Relaxed structures from a DFT study of interstitial C near the interface of Al2O3 on 4H-SiC(0001)

They can include metastable forms and reference structures, such as a clean host or a free molecule. Learned potentials proposed many of the starting structures, and made any amorphous part.

A periodic cell (Al50C76H4O81Si75), relaxed in r2SCAN:
286
Lattice="11.0974 0 0 -0.4268 11.0892 0 0.2194 0.2714 24.2736" pbc="T T T"
C 8.188 0.795 0.118
C 0.442 8.193 0.145
C 5.635 9.629 0.111
C 0.039 0.116 0.225
C 10.323 3.076 0.228
C 7.317 3.738 0.217
C 4.287 4.426 0.168
C 6.496 6.648 0.213
C 3.448 7.5 0.19
C 2.598 10.47 0.197
C 5.181 1.507 0.304
C 1.29 5.197 0.301
C 8.697 8.909 0.25
C 2.216 2.325 0.366
C 9.466 5.975 0.426
Si 4.75 6.178 0.741
Si 1.711 6.964 0.726
Si 0.852 9.923 0.743
Si 6.501 0.262 0.787
Si 8.61 2.515 0.798
Si 5.612 3.26 0.841
Si 6.912 8.394 0.771
Si 3.977 9.21 0.777
Si 0.457 1.839 0.883
Si 7.739 5.442 0.902
Si 9.008 10.679 0.858
Si 3.493 1.058 0.954
Si 2.639 4.043 0.99
Si 9.932 7.693 0.98
Si 10.712 4.739 1.051
C 1.779 6.878 2.593
C 3.962 9.217 2.635
C 0.886 9.995 2.595
C 6.478 0.289 2.716
C 8.604 2.518 2.732
C 5.603 3.261 2.75
C 4.744 6.218 2.694
C 6.918 8.432 2.703
C 3.476 1.044 2.809
C 0.491 1.804 2.782
C 2.621 4.01 2.843
C 7.74 5.467 2.791
C 9.905 7.706 2.842
C 9.041 10.653 2.761
C 10.734 4.76 2.888
Si 2.217 8.695 2.901
Si 5.189 7.943 3.328
Si 1.755 0.545 3.388
Si 9.868 1.29 3.397
Si 6.895 2.021 3.364
Si 3.912 2.776 3.429
Si 9.012 4.236 3.433
Si 6.023 4.99 3.386
Si 3.049 5.753 3.386
Si 8.177 7.201 3.404
Si 10.362 9.419 3.427
Si 7.33 10.155 3.373
Si 4.346 10.895 3.383
Si 0.904 3.513 3.462
Si 0.12 6.532 3.48
C 1.608 8.496 4.481
C 1.74 0.502 5.307
C 9.854 1.289 5.304
C 6.865 2.015 5.279
C 3.884 2.758 5.318
C 0.898 3.486 5.344
C 8.988 4.228 5.326
C 6 4.989 5.29
C 3.006 5.751 5.313
C 8.147 7.201 5.304
C 5.155 7.944 5.26
C 10.262 9.44 5.336
C 7.291 10.153 5.283
C 4.305 10.879 5.288
C 0.032 6.426 5.374
C 2.162 8.651 5.719
Si 6.443 0.291 5.917
Si 3.45 1.022 5.927
Si 0.465 1.76 5.945
Si 8.563 2.508 5.935
Si 5.597 3.257 5.924
Si 2.603 3.997 5.944
Si 7.714 5.477 5.93
Si 4.727 6.224 5.927
Si 9.854 7.695 5.947
Si 6.868 8.432 5.923
Si 8.981 10.661 5.941
Si 10.694 4.706 5.97
Si 3.942 9.179 6.008
Si 1.691 6.869 6.094
Si 0.806 9.932 6.067
C 6.434 0.287 7.811
C 3.455 1.028 7.818
C 0.469 1.765 7.838
C 8.56 2.51 7.829
C 5.6 3.262 7.815
C 2.606 3.989 7.838
C 7.725 5.481 7.817
C 4.737 6.219 7.826
C 9.859 7.699 7.83
C 6.863 8.431 7.822
C 8.991 10.658 7.834
C 10.706 4.716 7.857
C 1.746 6.899 7.944
C 3.906 9.171 7.891
C 0.878 9.92 7.922
Si 5.167 1.533 8.438
Si 8.124 0.785 8.46
Si 2.184 2.261 8.462
Si 10.27 2.989 8.462
Si 7.301 3.771 8.467
Si 4.318 4.488 8.455
Si 1.315 5.182 8.523
Si 9.43 5.976 8.466
Si 6.451 6.703 8.472
Si 3.466 7.436 8.507
Si 0.458 8.163 8.511
Si 8.569 8.926 8.464
Si 5.603 9.66 8.507
Si 2.608 10.41 8.499
Si 10.694 11.144 8.499
C 5.167 1.545 10.312
C 10.26 2.978 10.346
C 9.447 5.994 10.339
C 8.566 8.932 10.345
C 8.107 0.779 10.357
C 2.191 2.269 10.374
C 7.31 3.792 10.384
C 4.317 4.482 10.353
C 1.317 5.183 10.414
C 6.458 6.699 10.363
C 3.453 7.435 10.401
C 0.473 8.155 10.396
C 5.588 9.654 10.409
C 2.605 10.416 10.398
C 10.709 11.121 10.375
Si 0.468 1.764 10.941
Si 8.541 2.5 10.918
Si 5.61 3.262 10.941
Si 8.979 10.653 10.946
Si 6.399 0.297 11.008
Si 3.482 1.059 10.982
Si 2.618 3.988 10.976
Si 10.677 4.718 10.974
Si 4.76 6.207 10.98
Si 1.744 6.905 11.004
Si 9.846 7.714 10.995
Si 6.869 8.416 11.03
Si 3.877 9.16 10.999
Si 0.897 9.88 10.991
Si 7.777 5.533 11.055
H 0.519 1.736 12.415
H 4.737 6.165 12.472
O 6.179 0.367 12.64
O 8.415 2.447 12.578
O 5.595 3.193 12.613
O 10.568 4.675 12.556
O 9.738 7.889 12.648
O 6.901 8.275 12.628
O 0.885 9.683 12.636
O 9.049 10.73 12.579
O 3.625 1.151 12.658
O 2.769 4.006 12.654
O 7.995 5.691 12.689
O 1.829 6.86 12.668
O 3.756 9.257 12.651
Al 4.247 10.84 13.506
Al 3.996 2.899 13.586
Al 8.11 7.426 13.584
Al 9.331 4.119 13.675
Al 2.006 8.491 13.708
Al 10.167 9.434 13.723
Al 9.563 1.05 13.774
Al 6.894 2.355 13.761
Al 2.556 5.441 13.94
O 10.317 2.632 14.132
O 10.493 11.132 14.42
O 7.962 1.033 14.624
O 5.129 1.941 14.647
O 7.724 3.768 14.61
O 8.692 8.915 14.638
O 2.712 10.163 14.627
O 3.936 4.408 14.738
O 2.887 7.105 14.746
O 0.465 8.741 14.8
O 2.045 1.724 14.866
Al 1.107 11.098 14.881
Al 0.702 2.834 15.041
O 1.262 4.58 14.96
O 9.752 5.239 15.065
O 5.158 10.46 15.151
O 7.609 6.825 15.256
Al 7.921 5.14 15.745
Al 6.69 11.181 15.793
Al 0.133 5.517 15.979
Al 3.832 9.622 16.085
Al 8.14 8.386 16.237
Al 4.746 1.389 16.263
Al 4.448 4.417 16.42
Al 2.854 7.178 16.502
O 10.954 2.407 16.608
Al 0.379 8.624 16.623
O 0.596 10.705 16.619
O 0.991 6.896 16.655
O 6.237 4.403 16.76
O 4.54 8.008 16.832
O 6.403 1.39 16.899
O 2.323 8.898 16.876
O 7.373 10.017 16.908
O 3.484 11.131 17.045
O 4.065 2.796 17.135
O 9.704 8.456 17.157
O 8.875 5.07 17.327
O 3.263 5.549 17.269
Al 0.23 0.978 17.564
O 0.338 4.714 17.63
Al 6.848 2.96 17.69
Al 10.031 3.58 17.725
O 7.289 7.451 17.73
Al 1.92 10.475 17.862
O 8.528 2.629 18.067
Al 5.623 7.777 18.223
O 1.85 1.144 18.359
Al 1.873 5.193 18.395
Al 8.643 6.483 18.368
O 9.66 11.217 18.528
Al 3.289 2.147 18.578
O 0.583 9.072 18.605
Al 7.123 10.31 18.688
O 5.541 9.492 18.875
Al 9.902 9.077 18.97
O 10.646 2.591 19.175
O 2.387 3.589 19.191
Al 9.141 1.463 19.369
O 6.171 3.465 19.354
O 9.83 7.239 19.423
O 2.662 10.064 19.386
O 7.364 0.817 19.536
O 4.605 1.209 19.468
O 5.36 6.456 19.523
O 8.194 9.297 19.61
Al 4.305 10.488 19.644
O 1.693 6.449 19.673
O 8.134 5.512 19.773
Al 1.793 8.413 19.802
Al 6.473 5.119 19.95
Al 1.014 2.84 20.064
Al 5.934 2.05 20.446
O 3.433 8.162 20.51
Al 9.438 6.271 20.921
O 10.23 9.709 20.933
O 1.527 1.379 20.997
O 9.613 1.187 21.149
O 0.643 4.169 21.137
Al 4.425 6.918 21.077
Al 11.15 0.29 21.434
Al 1.491 5.789 21.402
Al 8.542 9.188 21.402
O 4.55 10.347 21.405
O 1.388 9.025 21.497
O 4.432 2.582 21.583
O 3.416 5.486 21.596
O 11.023 6.816 21.729
O 8.314 7.398 21.719
O 7.209 2.339 21.791
O 6.449 5.149 21.788
O 5.775 7.895 21.818
O 7.311 10.383 21.933
O 9.245 4.675 22.015
Al 3.049 9.351 21.962
Al 2.992 1.471 22.075
Al 8.293 0.958 22.372
Al 5.8 9.616 22.431
Al 7.655 3.954 22.525
Al -0.002 8.495 22.493
Al 3.945 4.078 22.607
Al 6.905 6.791 22.559
Al 10.837 4.154 22.713
O 2.736 10.977 22.946
O 3.569 8.032 23.022
O 0.276 0.517 23.086
O 9.391 9.167 23.106
O 2.617 2.815 23.164
O 1.23 5.175 23.168
H 5.378 1.777 23.484
H 9.739 6.284 23.612

A periodic cell (Al50C76H4O81Si75, charge +1, net moment 1 μB), relaxed in r2SCAN:
286
Lattice="11.0974 0 0 -0.4268 11.0892 0 0.2194 0.2714 24.2736" pbc="T T T"
C 8.189 0.798 0.103
C 5.628 9.631 0.11
C 10.329 3.076 0.221
C 7.314 3.738 0.209
C 4.282 4.429 0.169
C 6.488 6.647 0.213
C 3.438 7.506 0.233
C 0.44 8.196 0.181
C 8.691 8.909 0.244
C 2.597 10.469 0.231
C 0.056 0.097 0.266
C 5.176 1.51 0.303
C 2.215 2.33 0.371
C 1.294 5.223 0.361
C 9.461 5.971 0.425
Si 4.742 6.179 0.744
Si 6.5 0.265 0.769
Si 8.61 2.517 0.781
Si 5.608 3.262 0.832
Si 1.708 7.002 0.818
Si 6.908 8.395 0.756
Si 3.972 9.212 0.789
Si 0.866 9.898 0.822
Si 9.003 10.681 0.836
Si 0.46 1.837 0.879
Si 7.73 5.44 0.893
Si 3.491 1.062 0.962
Si 2.641 4.049 0.997
Si 10.707 4.733 1.045
Si 9.921 7.691 0.973
C 3.98 9.226 2.633
C 6.487 0.301 2.698
C 8.603 2.52 2.72
C 5.598 3.261 2.745
C 4.733 6.221 2.701
C 1.76 6.976 2.743
C 6.928 8.435 2.688
C 0.903 9.928 2.725
C 9.027 10.667 2.741
C 3.467 1.048 2.818
C 0.493 1.797 2.781
C 7.73 5.463 2.785
C 9.889 7.698 2.838
C 2.616 4.028 2.851
C 10.723 4.74 2.881
Si 2.272 8.741 3.126
Si 5.215 7.942 3.311
Si 1.75 0.54 3.41
Si 9.866 1.3 3.388
Si 6.896 2.028 3.352
Si 3.907 2.782 3.429
Si 8.995 4.229 3.426
Si 6.013 4.987 3.382
Si 3.041 5.77 3.417
Si 8.166 7.193 3.395
Si 10.29 9.435 3.398
Si 7.32 10.16 3.358
Si 4.366 10.915 3.364
Si 0.909 3.505 3.459
Si 0.069 6.476 3.452
C 2.632 8.832 4.896
C 5.257 7.912 5.245
C 1.728 0.514 5.317
C 9.852 1.295 5.297
C 6.876 2.031 5.269
C 3.884 2.752 5.317
C 0.9 3.493 5.342
C 8.983 4.226 5.318
C 6 4.98 5.286
C 3.02 5.744 5.332
C 0.007 6.421 5.34
C 8.162 7.182 5.294
C 10.185 9.436 5.296
C 7.281 10.158 5.269
C 4.355 10.927 5.272
C 1.66 8.521 5.718
Si 6.47 0.321 5.914
Si 3.452 1.017 5.93
Si 8.563 2.513 5.936
Si 5.597 3.255 5.924
Si 7.709 5.468 5.929
Si 4.747 6.219 5.933
Si 9.837 7.686 5.941
Si 6.921 8.422 5.92
Si 4.127 9.202 5.917
Si 8.947 10.677 5.927
Si 0.456 1.776 5.951
Si 2.611 3.981 5.955
Si 10.681 4.692 5.961
Si 1.655 6.743 6.123
Si 0.66 10.008 6.055
C 6.429 0.286 7.8
C 3.45 1.023 7.809
C 0.461 1.765 7.838
C 8.553 2.506 7.826
C 5.596 3.256 7.811
C 2.602 3.978 7.842
C 10.698 4.713 7.846
C 7.72 5.474 7.812
C 4.738 6.21 7.821
C 9.851 7.694 7.818
C 6.865 8.425 7.809
C 3.869 9.149 7.786
C 8.983 10.655 7.818
C 0.856 9.911 7.899
C 1.727 6.877 7.95
Si 5.162 1.528 8.435
Si 8.118 0.782 8.461
Si 2.179 2.253 8.466
Si 10.259 2.986 8.464
Si 7.294 3.766 8.471
Si 4.315 4.479 8.459
Si 1.305 5.16 8.538
Si 9.421 5.97 8.465
Si 6.449 6.697 8.469
Si 3.457 7.419 8.477
Si 0.442 8.153 8.508
Si 8.563 8.925 8.461
Si 5.589 9.65 8.468
Si 2.594 10.402 8.458
Si 10.679 11.147 8.5
C 5.16 1.539 10.304
C 10.251 2.974 10.343
C 9.44 5.99 10.334
C 8.558 8.929 10.336
C 8.099 0.772 10.351
C 2.185 2.259 10.372
C 7.302 3.787 10.385
C 4.311 4.475 10.352
C 1.308 5.17 10.418
C 6.45 6.694 10.351
C 3.442 7.43 10.368
C 0.461 8.147 10.384
C 5.567 9.641 10.365
C 2.597 10.402 10.359
C 10.701 11.114 10.367
Si 0.46 1.758 10.94
Si 8.531 2.494 10.923
Si 5.603 3.253 10.946
Si 8.97 10.647 10.946
Si 6.386 0.282 10.991
Si 3.477 1.045 10.973
Si 2.613 3.978 10.982
Si 10.665 4.712 10.978
Si 4.751 6.206 10.967
Si 1.737 6.899 10.996
Si 9.835 7.71 10.993
Si 6.855 8.412 11.012
Si 3.863 9.149 10.976
Si 0.892 9.871 10.979
Si 7.766 5.532 11.055
H 0.505 1.729 12.413
H 4.72 6.181 12.457
O 6.167 0.322 12.616
O 3.619 1.127 12.644
O 8.411 2.44 12.578
O 5.585 3.177 12.614
O 10.553 4.672 12.557
O 9.728 7.891 12.641
O 6.888 8.288 12.609
O 3.747 9.241 12.624
O 0.888 9.678 12.619
O 9.044 10.729 12.575
O 2.762 3.994 12.655
O 7.974 5.708 12.681
O 1.829 6.857 12.654
Al 4.247 10.812 13.495
Al 3.976 2.876 13.597
Al 8.091 7.435 13.579
Al 9.338 4.112 13.694
Al 2.001 8.481 13.702
Al 10.163 9.431 13.723
Al 9.558 1.047 13.775
Al 6.891 2.368 13.775
Al 2.556 5.429 13.948
O 10.317 2.626 14.142
O 10.499 11.131 14.407
O 7.952 1.033 14.617
O 5.13 1.93 14.646
O 7.725 3.776 14.608
O 8.682 8.921 14.631
O 2.713 10.153 14.609
O 3.932 4.395 14.741
O 2.883 7.096 14.74
O 2.056 1.731 14.845
O 0.46 8.732 14.787
Al 1.115 11.1 14.868
Al 0.705 2.833 15.05
O 1.257 4.577 14.961
O 9.751 5.24 15.07
O 5.162 10.439 15.136
O 7.605 6.829 15.252
Al 7.917 5.146 15.75
Al 6.683 11.174 15.785
Al 0.132 5.516 15.984
Al 3.834 9.617 16.076
Al 8.141 8.389 16.235
Al 4.745 1.393 16.268
Al 4.446 4.414 16.424
Al 2.852 7.174 16.499
O 10.969 2.407 16.623
Al 0.381 8.622 16.613
O 0.604 10.705 16.605
O 0.99 6.896 16.653
O 6.237 4.398 16.758
O 4.539 8.007 16.829
O 6.403 1.385 16.899
O 2.321 8.896 16.859
O 7.373 10.019 16.908
O 3.484 11.127 17.031
O 4.059 2.795 17.141
O 9.707 8.463 17.151
O 8.874 5.07 17.331
O 3.261 5.548 17.271
Al 0.24 0.964 17.557
O 0.337 4.719 17.636
Al 6.856 2.955 17.687
Al 10.034 3.583 17.74
O 7.295 7.452 17.727
Al 1.926 10.467 17.853
O 8.535 2.622 18.066
Al 5.63 7.783 18.212
O 1.852 1.13 18.365
Al 1.872 5.195 18.402
Al 8.649 6.487 18.368
O 9.67 11.229 18.536
Al 3.282 2.146 18.585
O 0.586 9.08 18.603
Al 7.125 10.319 18.686
O 5.546 9.492 18.883
Al 9.906 9.086 18.965
O 10.634 2.626 19.215
O 2.38 3.586 19.199
Al 9.155 1.47 19.382
O 6.175 3.465 19.351
O 9.832 7.249 19.425
O 2.679 10.04 19.366
O 7.372 0.823 19.55
O 4.605 1.206 19.469
O 5.365 6.458 19.514
O 8.198 9.306 19.606
Al 4.307 10.487 19.649
O 1.694 6.455 19.678
O 8.141 5.518 19.777
Al 1.792 8.423 19.809
Al 6.48 5.119 19.94
Al 1.012 2.853 20.091
Al 5.934 2.05 20.442
O 3.415 8.152 20.55
Al 9.441 6.287 20.922
O 10.229 9.711 20.941
O 1.526 1.383 21.016
Al 4.429 6.903 21.052
O 9.631 1.182 21.179
O 0.677 4.187 21.176
Al 1.509 5.817 21.417
Al 8.542 9.191 21.394
O 4.534 10.345 21.415
Al 11.165 0.282 21.463
O 1.385 9.06 21.503
O 4.431 2.573 21.594
O 3.424 5.482 21.596
O 11.025 6.835 21.738
O 8.301 7.406 21.72
O 7.211 2.345 21.788
O 6.448 5.15 21.782
O 5.745 7.889 21.837
O 7.306 10.378 21.934
O 9.254 4.69 22.021
Al 3.045 9.34 21.992
Al 2.989 1.462 22.096
Al 8.282 0.958 22.358
Al 5.794 9.616 22.427
Al 7.66 3.961 22.513
Al 0.005 8.517 22.502
Al 3.946 4.075 22.603
Al 6.894 6.791 22.555
Al 10.85 4.195 22.724
O 2.748 10.973 22.988
O 0.379 0.421 23.119
O 3.516 8.024 23.073
O 9.393 9.165 23.108
O 2.612 2.823 23.172
O 1.238 5.243 23.212
H 5.36 1.78 23.483
H 9.733 6.286 23.61

A periodic cell (Al50C76H4O81Si75, charge +1, net moment 1 μB), relaxed in r2SCAN:
286
Lattice="11.0974 0 0 -0.4268 11.0892 0 0.2194 0.2714 24.2736" pbc="T T T"
C 8.156 0.769 0.116
C 10.299 3.041 0.198
C 7.295 3.721 0.207
C 4.265 4.41 0.166
C 6.466 6.632 0.214
C 3.411 7.482 0.234
C 0.412 8.179 0.166
C 5.574 9.602 0.161
C 2.569 10.449 0.249
C 0.028 0.069 0.27
C 5.157 1.49 0.31
C 1.265 5.175 0.299
C 8.654 8.889 0.257
C 2.195 2.3 0.359
C 9.439 5.955 0.414
Si 4.723 6.163 0.745
Si 1.672 6.944 0.746
Si 6.468 0.238 0.792
Si 8.584 2.491 0.778
Si 5.591 3.245 0.832
Si 6.871 8.375 0.783
Si 0.845 9.877 0.824
Si 8.977 10.658 0.849
Si 0.436 1.813 0.864
Si 7.711 5.425 0.891
Si 3.911 9.181 0.853
Si 3.473 1.041 0.966
Si 2.617 4.018 0.974
Si 10.68 4.703 1.012
Si 9.896 7.676 0.968
C 1.711 6.846 2.624
C 6.45 0.27 2.721
C 8.581 2.496 2.717
C 5.589 3.25 2.746
C 4.719 6.207 2.701
C 6.881 8.419 2.717
C 3.861 9.174 2.739
C 0.892 9.909 2.726
C 3.46 1.029 2.82
C 0.473 1.777 2.764
C 2.602 3.98 2.825
C 7.717 5.455 2.783
C 9.869 7.69 2.835
C 9.01 10.646 2.756
C 10.694 4.701 2.851
Si 2.126 8.576 3.121
Si 1.742 0.543 3.397
Si 9.852 1.285 3.386
Si 6.877 2.009 3.357
Si 3.903 2.762 3.422
Si 0.892 3.487 3.442
Si 8.976 4.21 3.417
Si 6.006 4.98 3.382
Si 3.032 5.711 3.37
Si 0.036 6.434 3.41
Si 8.145 7.189 3.4
Si 5.155 7.933 3.357
Si 10.297 9.425 3.409
Si 7.303 10.144 3.374
Si 4.326 10.882 3.399
C 2.043 8.218 4.89
C 1.743 0.645 5.297
C 9.859 1.303 5.296
C 6.884 2.04 5.274
C 3.911 2.76 5.311
C 0.897 3.522 5.326
C 8.987 4.235 5.31
C 6.016 5.003 5.286
C 3.062 5.655 5.284
C 0.016 6.422 5.308
C 8.163 7.213 5.299
C 5.159 7.959 5.293
C 10.322 9.452 5.316
C 7.311 10.159 5.285
C 4.36 10.947 5.299
C 2.321 9.204 5.709
Si 6.493 0.332 5.926
Si 3.476 1.063 5.937
Si 0.45 1.829 5.944
Si 8.573 2.524 5.934
Si 5.614 3.276 5.923
Si 2.624 3.958 5.939
Si 10.685 4.714 5.946
Si 7.725 5.487 5.927
Si 4.744 6.223 5.932
Si 1.723 6.725 5.943
Si 9.877 7.711 5.932
Si 6.893 8.439 5.934
Si 9.004 10.672 5.932
Si 4.103 9.287 6.091
Si 0.794 10.141 6.06
C 6.46 0.311 7.816
C 3.47 1.053 7.819
C 0.477 1.795 7.832
C 8.577 2.533 7.824
C 5.615 3.28 7.81
C 2.62 4.006 7.824
C 10.719 4.747 7.828
C 7.74 5.498 7.809
C 4.754 6.232 7.82
C 1.774 6.969 7.801
C 9.875 7.717 7.806
C 6.886 8.448 7.826
C 9.011 10.675 7.821
C 3.951 9.206 7.932
C 0.891 9.952 7.902
Si 5.187 1.554 8.443
Si 8.149 0.81 8.462
Si 2.193 2.287 8.466
Si 10.284 3.02 8.458
Si 7.316 3.791 8.467
Si 4.333 4.504 8.452
Si 1.334 5.228 8.47
Si 9.443 5.998 8.454
Si 6.469 6.719 8.472
Si 3.488 7.458 8.478
Si 0.474 8.191 8.46
Si 8.592 8.944 8.46
Si 5.651 9.687 8.537
Si 2.626 10.441 8.508
Si 10.701 11.173 8.502
C 5.183 1.565 10.313
C 10.277 3.006 10.335
C 4.333 4.503 10.344
C 9.462 6.017 10.322
C 0.494 8.176 10.35
C 8.587 8.953 10.335
C 8.128 0.801 10.353
C 2.204 2.295 10.369
C 7.325 3.812 10.379
C 1.336 5.223 10.367
C 6.473 6.719 10.357
C 3.463 7.459 10.371
C 5.615 9.678 10.421
C 2.619 10.442 10.394
C 10.726 11.145 10.37
Si 0.483 1.791 10.94
Si 8.559 2.523 10.917
Si 5.625 3.284 10.943
Si 8.996 10.672 10.945
Si 6.42 0.324 11.016
Si 3.495 1.085 10.984
Si 2.631 4.019 10.962
Si 10.695 4.747 10.957
Si 7.793 5.552 11.049
Si 4.771 6.231 10.967
Si 1.759 6.935 10.985
Si 9.867 7.734 10.979
Si 6.892 8.433 11.032
Si 3.894 9.183 10.993
Si 0.912 9.895 10.979
H 0.529 1.762 12.412
O 10.592 4.69 12.539
H 4.739 6.203 12.457
O 6.194 0.398 12.645
O 8.429 2.464 12.571
O 5.603 3.215 12.61
O 2.773 4.034 12.638
O 1.834 6.884 12.643
O 9.76 7.904 12.629
O 6.926 8.284 12.625
O 3.779 9.278 12.639
O 0.891 9.679 12.616
O 9.058 10.745 12.575
O 3.633 1.172 12.654
O 8.018 5.703 12.679
Al 4.255 10.856 13.507
Al 4.004 2.917 13.585
Al 8.131 7.43 13.583
Al 9.35 4.132 13.665
Al 1.997 8.495 13.709
Al 10.179 9.442 13.72
Al 9.575 1.06 13.78
Al 6.903 2.362 13.761
Al 2.552 5.443 13.944
O 10.331 2.643 14.127
O 10.509 11.14 14.409
O 7.973 1.04 14.624
O 5.137 1.953 14.642
O 7.735 3.777 14.599
O 8.707 8.916 14.632
O 2.711 10.167 14.616
O 3.936 4.414 14.735
O 2.874 7.106 14.739
O 0.465 8.746 14.795
O 2.056 1.734 14.873
Al 1.115 11.111 14.897
O 1.262 4.582 14.963
Al 0.707 2.836 15.053
O 9.758 5.255 15.051
O 7.614 6.829 15.248
O 5.156 10.475 15.15
Al 7.927 5.143 15.736
Al 6.695 11.187 15.792
Al 0.129 5.516 15.985
Al 3.827 9.627 16.08
Al 8.142 8.387 16.231
Al 4.75 1.389 16.256
Al 4.449 4.417 16.42
Al 2.845 7.178 16.499
O 10.949 2.396 16.612
Al 0.374 8.624 16.622
O 0.59 10.712 16.627
O 0.984 6.896 16.656
O 6.241 4.402 16.759
O 4.533 8.012 16.822
O 6.407 1.39 16.9
O 2.314 8.901 16.865
O 7.368 10.014 16.906
O 3.473 11.138 17.037
O 4.068 2.795 17.132
O 9.7 8.456 17.155
O 8.884 5.063 17.317
O 3.261 5.548 17.267
Al 0.224 0.976 17.587
O 0.341 4.703 17.633
Al 6.852 2.959 17.689
Al 10.032 3.57 17.734
O 7.288 7.445 17.721
Al 1.916 10.469 17.863
O 8.528 2.626 18.091
Al 5.623 7.774 18.206
O 1.848 1.136 18.383
Al 1.876 5.18 18.398
Al 8.641 6.475 18.36
O 9.654 11.199 18.544
Al 3.297 2.135 18.572
O 0.573 9.071 18.612
Al 7.115 10.304 18.688
O 5.535 9.48 18.882
Al 9.89 9.075 18.97
O 10.654 2.561 19.179
O 2.395 3.575 19.194
Al 9.141 1.448 19.387
O 6.161 3.454 19.352
O 9.819 7.236 19.422
O 2.669 10.032 19.372
O 4.605 1.19 19.467
O 5.352 6.448 19.508
O 7.364 0.805 19.552
O 8.18 9.291 19.616
O 1.685 6.439 19.671
Al 4.299 10.471 19.658
O 8.128 5.502 19.763
Al 1.78 8.411 19.811
Al 6.467 5.109 19.936
Al 1.028 2.809 20.063
Al 5.928 2.035 20.44
O 3.401 8.14 20.554
Al 9.426 6.269 20.916
O 1.516 1.353 21.027
Al 4.416 6.888 21.047
O 10.204 9.685 20.962
O 0.641 4.153 21.125
O 9.611 1.164 21.186
Al 1.479 5.781 21.395
Al 8.505 9.171 21.405
O 4.515 10.333 21.424
Al 11.147 0.262 21.468
O 1.368 9.047 21.503
O 4.424 2.553 21.59
O 3.407 5.469 21.594
O 11.012 6.818 21.733
O 8.285 7.38 21.716
O 7.197 2.325 21.791
O 6.433 5.134 21.778
O 5.734 7.873 21.833
O 9.234 4.664 22.006
Al 3.026 9.329 21.995
O 7.265 10.354 21.959
Al 2.991 1.431 22.094
Al 8.257 0.933 22.369
Al 7.642 3.943 22.51
Al -0.028 8.511 22.488
Al 5.75 9.588 22.464
Al 3.933 4.056 22.595
Al 6.878 6.773 22.556
Al 10.825 4.133 22.685
O 2.739 10.949 23.005
O 0.35 0.373 23.124
O 3.54 8.041 23.08
O 9.345 9.143 23.118
O 2.607 2.791 23.163
O 1.213 5.159 23.163
H 5.353 1.757 23.488
H 9.711 6.275 23.6
